## Na2PdH6 (space group Fm-3m), temperature: 300, doping: 20
scattering in proportion to the density of states in r²SCAN with spin-orbit coupling results
S (n-type, 10²⁰ cm⁻³, 300 K, τ ∝ 1/DOS): -82 μV/K
thermoelectric power for 10²⁰ holes/cm³ at 300 K in the DOS scattering model: 344 μV/K

## Cs2Hg3Se4 (space group Ibam, no. 72)
r2SCAN meta-GGA results
ε_∞ (r2SCAN): 5.65

## GaF3 (space group Fd-3m)
r2SCAN meta-GGA results
calculated E_g: 6.5 eV
measured: GaF3 (rhombohedral, R-3c): band gap 9.6 eV

## PbBOF3 (space group P21)
r2SCAN meta-GGA results
magnetization M: 0.0 μ_B/atom